Calculated properties

- Mg-Sc-Au compound Mg$_{4}$Sc$_{5}$Au (P4/mmm, No. 123), neutral gold vacancy, supercell size: 40 atoms, reference: pure elements: BLYP (remark: doubtful: it includes the strain energy of another functional's geometry) defect formation enthalpy ΔH$_{f}$ 2.4 eV
- indium gold antimonide (InAu$_{2}$Sb) (Pm, No. 6), neutral antimony vacancy, supercell size: 32 atoms, reference: pure elements: PET-MAD-S 1.6 (machine-learned potential) (remark: doubtful: it relaxed to a cell whose proportions differ from the given one's by over 8%) defect formation enthalpy ΔH$_{f}$ 0.6 eV
- Al$_{4}$P$_{3}$As (Amm2, No. 38), neutral interstitial phosphorus, supercell size: 32 atoms, reference: pure elements: DFT (PBEsol) defect formation enthalpy ΔH$_{f}$ 3.0 eV
- In$_{3}$Ga$_{2}$PAs$_{4}$ (Cm, No. 8), neutral gallium on the arsenic site (site 2 of 4), supercell size: 30 atoms, reference: pure elements: DFT-LDA (remark: doubtful: it includes the strain energy of another functional's geometry) defect formation enthalpy ΔH$_{f}$ 1.7 eV
- SrCaMgPAs (Cmc2$_{1}$, No. 36), neutral strontium vacancy, supercell size: 60 atoms, reference: pure elements: hybrid DFT (HSE06) (remark: doubtful: it includes the strain energy of another functional's geometry) defect formation enthalpy ΔH$_{f}$ 5.3 eV
- BaSr2Hf3O9 (P4/mmm), neutral Sr interstitial, 30-atom cell, from the pure elements: PET-OMat-S (machine-learned potential) defect formation enthalpy ΔH$_{f}$ 6.9 eV
- Hf$_{5}$TiCN$_{5}$ (Pm, No. 6), neutral nitrogen vacancy (site 3 of 5), supercell size: 24 atoms, reference: pure elements: DFT (r2SCAN) (remark: doubtful) defect formation enthalpy ΔH$_{f}$ 3.4 eV
- potassium thallium sulfide (KTlS) (P2$_{1}$/m, No. 11), neutral thallium on the potassium site, supercell size: 36 atoms, reference: pure elements: PET-MAD-S 1.6 (machine-learned potential) defect formation enthalpy ΔH$_{f}$ 1.5 eV
- tin silicide (SnSi$_{3}$) (Pm, No. 6), neutral tin vacancy (site 1 of 3), 24-atom supercell, Si-rich conditions: GAM (remark: doubtful: it includes the strain energy of another functional's geometry) defect formation enthalpy ΔH$_{f}$ 1.1 eV
- indium gallium arsenide (InGa$_{6}$As$_{7}$) (I$\bar{4}$m2, No. 119), neutral arsenic vacancy (site 2 of 4), supercell size: 28 atoms, reference: pure elements: DFT (PBEsol) defect formation enthalpy ΔH$_{f}$ 2.9 eV
- La$_{8}$Ge$_{5}$Bi (I$\bar{4}$, No. 82), neutral lanthanum vacancy (10-fold site), supercell size: 28 atoms, reference: pure elements: DFT (r2SCAN) defect formation enthalpy ΔH$_{f}$ 2.6 eV
- copper indium antimonide (Cu$_{4}$InSb) (F$\bar{4}$3m, No. 216), neutral antimony on the copper site, supercell size: 24 atoms, reference: pure elements: DFT (PBEsol) (remark: doubtful) defect formation enthalpy ΔH$_{f}$ 1.1 eV